DFT results

Compound & Symmetry & System & Method & Mean atomic volume [Å³/atom] \\
\hline
Ga3BP4 & R3m & +2% [0001] uniaxial strain & r²SCAN & 18.3 \\
Ti3Se2 & I4/mmm & - & HSE06+D3(BJ) & 16.8 \\